Formula, Space group, System, Method, Remark, Result
PdAl, #198, "randomly distributed Al vacancies, mean over directions with stationary atoms, defect-to-lattice-site ratio 6.2:100, or 12% of the aluminum positions", PBEsol + Kubo-Greenwood, not checked against measurements, ρ0 66.8 uOhm cm; residual resistivity per unit defect concentration 11 μΩ cm per % of sites
non-crystalline ZrSi2, -, "melt-quench model, fixed atomic positions", LDA + Kubo-Greenwood on PBEsol geometries, the same calculation in r2SCAN missed its lab check on glasses; such Si-rich glasses come out far too low; a learned potential made the glass, zero-temperature resistivity 156 uOhm cm
CuAl2, #140, "randomly distributed O interstitials, mean over directions with stationary atoms, 6.2 defects for every 100 sites of the host lattice", r2SCAN + Kubo-Greenwood on PBEsol geometries, not checked against measurements, ρ0 41.2 uOhm cm; residual resistivity per unit defect concentration 6.7 μΩ cm per % of sites
NiAl, #221, "Ni randomly substituted for Al, mean over directions with stationary atoms, defect-to-lattice-site ratio 2.8:100, or 6% of the aluminum positions", LDA + Kubo-Greenwood on PBEsol geometries, not checked against measurements, ρ0 10.0 uOhm cm; residual resistivity per unit defect concentration 3.5 μΩ cm per % of sites
IrAl, #221, "randomly distributed Ir vacancies, mean over directions with stationary atoms, defect-to-lattice-site ratio 11.8:100, or 24% of the iridium positions", r2SCAN + Kubo-Greenwood on PBEsol geometries, "not checked against measurements; spin-orbit coupling, which is left out, would probably raise it", ρ0 130 uOhm cm; residual resistivity per unit defect concentration 11 μΩ cm per % of sites
HfN, Fm-3m, "randomly placed Ti atoms on Hf sites, 2.9 per 100 lattice sites, or 6% of the Hf sites, atoms at rest, averaged over directions", PBEsol + Kubo-Greenwood, not checked against measurements; the extrapolation to zero broadening is over 20% unsure, ρ0 2.9 uOhm cm; residual resistivity per unit defect concentration 1.0 μΩ cm per % of sites
IrSi, Pnma, "randomly placed Si atoms on Ir sites, 3.0 per 100 lattice sites, or 6% of the Ir sites, atoms at rest, averaged over directions", LDA + Kubo-Greenwood on PBEsol geometries, "not checked against measurements; part may come from the host's own distortion; a cell changed shape, which a film might not allow", ρ0 135 uOhm cm; residual resistivity per unit defect concentration 45 μΩ cm per % of sites
WC, P-6m2, "randomly placed Cl atoms on C sites, 11.8 per 100 lattice sites, or 24% of the C sites, atoms at rest, averaged over directions", r2SCAN + Kubo-Greenwood on PBEsol geometries, not checked against measurements, ρ0 116 uOhm cm; residual resistivity per unit defect concentration 9.9 μΩ cm per % of sites
Al3V, #139, "Al randomly substituted for V, tetragonal D022, V-site defect fraction 25%, equivalent to 6.2 in every 100 lattice sites, static atoms, orientationally averaged", LDA + Kubo-Greenwood on PBEsol geometries, "not checked against measurements; unreliable and perhaps mostly an artifact, as the method gives even the perfect crystal a sizable resistivity; the host has few or slow carriers, so it may be off severalfold", ρ0 237 uOhm cm; residual resistivity per unit defect concentration 38 μΩ cm per % of sites
RuAl, #221, "randomly distributed O interstitials, mean over directions with stationary atoms, 11.8 defects for every 100 sites of the host lattice", LDA + Kubo-Greenwood on PBEsol geometries, "not checked against measurements; over 15% unsure, as the sampled cells differ", ρ0 157 uOhm cm; residual resistivity per unit defect concentration 13 μΩ cm per % of sites
non-crystalline Mo50Al50, -, "melt-quench model, fixed atomic positions", PBEsol + Kubo-Greenwood, the same calculation in r2SCAN missed its lab check on glasses; a learned potential made the glass, zero-temperature resistivity 181 uOhm cm
Pd2Si, #189, "Si randomly substituted for Pd, mean over directions with stationary atoms, defect-to-lattice-site ratio 5.8:100, or 9% of the palladium positions", LDA + Kubo-Greenwood on PBEsol geometries, "not checked against measurements; part may come from the host's own distortion; many defects may have changed form on relaxing; a cell changed shape, which a film might not allow", ρ0 133 uOhm cm; residual resistivity per unit defect concentration 23 μΩ cm per % of sites
non-crystalline Ir20Si80, -, "melt-quench model, fixed atomic positions", LDA + Kubo-Greenwood on PBEsol geometries, "the same calculation in r2SCAN missed its lab check on glasses; the true value may be far higher, owing to localization; such Si-rich glasses come out far too low; not fully relaxed; a learned potential made the glass", zero-temperature resistivity 320 uOhm cm
TiSi2, #70, "randomly distributed Ti vacancies, mean over directions with stationary atoms, defect-to-lattice-site ratio 6.2:100, or 19% of the titanium positions", LDA + Kubo-Greenwood on PBEsol geometries, not checked against measurements, ρ0 116 uOhm cm; residual resistivity per unit defect concentration 19 μΩ cm per % of sites
VSi2, #180, "randomly distributed V vacancies, mean over directions with stationary atoms, defect-to-lattice-site ratio 3.2:100, or 10% of the vanadium positions", r2SCAN + Kubo-Greenwood on PBEsol geometries, "not checked against measurements; the host has few or slow carriers, so it may be off severalfold", ρ0 198 uOhm cm; residual resistivity per unit defect concentration 62 μΩ cm per % of sites
ZrN, #225, "randomly distributed Zr vacancies, mean over directions with stationary atoms, defect-to-lattice-site ratio 5.8:100, or 12% of the zirconium positions", LDA + Kubo-Greenwood on PBEsol geometries, not checked against measurements, ρ0 63.4 uOhm cm; residual resistivity per unit defect concentration 11 μΩ cm per % of sites
Ru, P63/mmc, "randomly placed Si atoms on Ru sites, 3.1 per 100 lattice sites, atoms at rest, averaged over directions", r2SCAN + Kubo-Greenwood on PBEsol geometries, not checked against measurements, ρ0 22.8 uOhm cm; residual resistivity per unit defect concentration 7.3 μΩ cm per % of sites
non-crystalline Ir80O20, -, "melt-quench model, fixed atomic positions", LDA + Kubo-Greenwood on PBEsol geometries, "the same calculation in r2SCAN missed its lab check on glasses; its elements have begun to separate, so it may depend on the cell's size; a learned potential made the glass", zero-temperature resistivity 116 uOhm cm
NiSi, #62, "randomly distributed Ni vacancies, mean over directions with stationary atoms, defect-to-lattice-site ratio 12.0:100, or 24% of the nickel positions", PBEsol + Kubo-Greenwood, "not checked against measurements; a cell changed shape, which a film might not allow", ρ0 94.3 uOhm cm; residual resistivity per unit defect concentration 7.9 μΩ cm per % of sites
non-crystalline Cu20Al80, -, "melt-quench model, fixed atomic positions", PBEsol + Kubo-Greenwood, the same calculation in r2SCAN missed its lab check on glasses; a learned potential made the glass, zero-temperature resistivity 25.0 uOhm cm
non-crystalline Ru80Si20, -, "melt-quench model, fixed atomic positions", PBEsol + Kubo-Greenwood, the same calculation in r2SCAN missed its lab check on glasses; a learned potential made the glass, zero-temperature resistivity 125 uOhm cm
W5Si3, #140, "randomly distributed Si vacancies, mean over directions with stationary atoms, defect-to-lattice-site ratio 6.2:100, or 17% of the silicon positions", LDA + Kubo-Greenwood on PBEsol geometries, "not checked against measurements; spin-orbit coupling, which is left out, would probably raise it", ρ0 99.2 uOhm cm; residual resistivity per unit defect concentration 16 μΩ cm per % of sites
RhAl, #221, "Cu randomly substituted for Al, mean over directions with stationary atoms, defect-to-lattice-site ratio 2.8:100, or 6% of the aluminum positions", r2SCAN + Kubo-Greenwood on PBEsol geometries, not checked against measurements; the extrapolation to zero broadening is over 20% unsure, ρ0 13.7 uOhm cm; residual resistivity per unit defect concentration 4.8 μΩ cm per % of sites
non-crystalline V3Si, -, "melt-quench model, fixed atomic positions", PBEsol + Kubo-Greenwood, the same calculation in r2SCAN missed its lab check on glasses; a learned potential made the glass, zero-temperature resistivity 156 uOhm cm